Computed values

With r2SCAN, we obtain for Co substituting for Mo in TaMoN (P4/nmm) (1 in 8) a density of electronic states g(E) within roughly 0.4 eV on either side of the Fermi level of 0.315 states/eV per atom, a spin polarization near EF of 6.92 %, a net spin magnetic moment per cell of 2.168 μ_B and a maximum local spin moment of 1.760 μ_B.

Calculations on Au incorporated on the Nb sublattice (AuNb) in 1T-niobium disulfide (1 of 9 replaced) with r2SCAN+D3(BJ) yield a density of electronic states g(E) within roughly 0.4 eV on either side of the Fermi level of 0.473 states/eV per atom.

With MS1, we obtain for neutral interstitial Li (Li_{i}) in In5GaN4As2 (Cm, monoclinic) (relative to the pure elements, supercell of 24 atoms) (remark: doubtful: it includes the strain energy of another functional's geometry) a formation energy E_f of 0.01 eV.

With PBEsol, we obtain for a (010)-cut slab of K2NaGaAs2 (slab thickness of about 7 Å) a unit-cell parameter a of 6.536 Å, a b-axis length of 6.703 Å, a mean nearest-neighbour distance of 2.837 Å and an out-of-plane distance between the outermost atoms of 5.062 Å.

With r2SCAN, we obtain for Sn2Ge3SeTe4 (R3m, rhombohedral) a ΔHf of -0.15 eV/atom.

With PBEsol, we obtain for a neutral Zr-on-Na antisite (ZrNa) in NaAu3ZrTe4 (P-43m, cubic) (36-atom host supercell) (remark: doubtful: the moment doesn't fit the electron count, so bands are partly filled on this k-mesh) a net spin magnetic moment per cell of 0.750 μ_B and a maximum local spin moment of 0.326 μ_B.

Calculations on I substituting for S in Sc4PSe2S (P2/m) (1 in 4) with r2SCAN yield a substitution energy E_sub of 3.46 eV.

Calculations on RuPd3Si2Ge2 (Pm, monoclinic) with LDA yield a density of electronic states g(E) within roughly 0.4 eV on either side of the Fermi level of 0.311 states/eV per atom.